{"formula": "SnZrSe4", "sg": "Cmc2_1", "case": "sheet, number of layers: 1", "xc": "r2SCAN+D3(BJ)", "electron effective mass [m₀]": 0.59}